Computed values

Ti3Pd5 [P4/mmm], Be substituting for Pd (next to 2 Pd and 8 Ti), 20% Be
functional: SCAN
density of states within about 0.4 eV of the Fermi level: 0.498 states/eV per atom

Ba4Se2IBr [P2/m], neutral H interstitial, 32-atom cell
functional: DFT (r2SCAN)
density of states within about 0.4 eV of the Fermi level: 0.421 states/eV per atom

Pd9CuZn2 [P4/mmm], Al substituting for Zn, 1 in 8
functional: r2SCAN+SOC
density of states within about 0.4 eV of the Fermi level: 0.800 states/eV per atom

HfTaW2Si2 [Fmm2]
functional: rev-vdW-DF2
density of states within about 0.4 eV of the Fermi level: 0.671 states/eV per atom

δ-WC, point defect Ti_W, on 1 of 18 sublattice sites
functional: DFT (LDA)
density of states within about 0.4 eV of the Fermi level: 0.263 states/eV per atom

Pd5AuAg2 [Pbam], neutral Ag vacancy, 32-atom cell
functional: DFT (r2SCAN)
density of states within about 0.4 eV of the Fermi level: 0.868 states/eV per atom

MoSi2-type Ti2Pd [I4/mmm], point defect Au_Pd, on 1 of 9 sublattice sites
functional: r2SCAN+SOC
density of states within about 0.4 eV of the Fermi level: 0.713 states/eV per atom

ZrNb5N6 [R32], neutral point defect O_i, cell size N_atoms = 48
functional: hybrid DFT (HSE06)
density of states within about 0.4 eV of the Fermi level: 0.219 states/eV per atom

β-Nb2C, point defect Sn_Nb, on 1 of 18 sublattice sites
functional: DFT-PBEsol
remark: doubtful: the average over energy may be far from the value at the Fermi level itself, and can even change the other way
density of states within about 0.4 eV of the Fermi level: 0.476 states/eV per atom

Nb4MoCN4 [P3m1]
functional: MGGAC
density of states within about 0.4 eV of the Fermi level: 0.151 states/eV per atom

MnPdTe [R3m]
functional: DFT-PBEsol
density of states within about 0.4 eV of the Fermi level: 0.307 states/eV per atom
largest spin moment on one atom: 4.179 μB

WPt3 [Pmmn], neutral point defect v_Pt (site 2 of 2), cell size N_atoms = 32
functional: DFT (r2SCAN)
density of states within about 0.4 eV of the Fermi level: 0.552 states/eV per atom